First-principles data

At the r²SCAN+rVV10 level, a C atom (in C2H5; bonded to 3 H and C; one of 2 alike) of the adsorbed product of the step ZnEt* → Zn* + Et* (earlier: ZnEt2 dissociates at its bond to Et) on uncovered (111) face of iridium (surface coverage 0.98 nm⁻²) (remark: the product may have lower forms) shows a bond length C-H of 1.10 Å, a bond length C-C of 1.52 Å and a height above the adsorbate-free surface's top heavy atom of 3.0 Å. At the r²SCAN+rVV10 level, a C atom (in C10H18HfNO; bonded to H, O and 2 C) of the adsorbed product of the step O-Hf(C5H5)(NMe2)2* + iPrOH → O-Hf(C5H5)(NMe2)(OiPr)* + HNMe2 (earlier: HfCp(NMe2)3 binds at O-H and loses NMe2 as HNMe2) on α-cristobalite SiO2(101) surface with 4.9 single silanol groups per nm² (surface coverage 0.61 nm⁻²) (remark: the product may have lower forms) shows a bond length C-H of 1.10 Å, a bond length C-O of 1.43 Å, a bond length C-C of 1.52 Å and a height above the adsorbate-free surface's top heavy atom of 2.2 Å. According to r²SCAN+rVV10, a C atom (in C5H2F6O2; bonded to H and 2 C) of reacted hexafluoroacetylacetone (enol) (inserted into a surface Si-Si bond) on Si(100)(2×1) with 0.5 ML OH and 0.5 ML H paired on each dimer, with OH confined to one side of the row (surface coverage 0.85 nm⁻²) (remark: other products may be lower) has a bond length C-H of 1.08 Å, a shortest bond length C-C of 1.33 Å, a longest bond length C-C of 1.51 Å and a height above the adsorbate-free surface's top heavy atom of 0.9 Å. At the r²SCAN+rVV10 level, a C atom (in C4H12NSi; bonded to 3 H and C; one of 3 alike) of the adsorbed product of the step N-H* + SiH2(NHtBu)2 → N-SiH2(NHtBu)* + tBuNH2 on β-Si3N4(0001) (6.0 NH2/nm², 6.0 NH/nm²) (surface coverage 0.67 nm⁻²) (remark: the product may have lower forms) shows a bond length C-H of 1.09 Å, a bond length C-C of 1.53 Å and a height above the adsorbate-free surface's top heavy atom of 4.2 Å.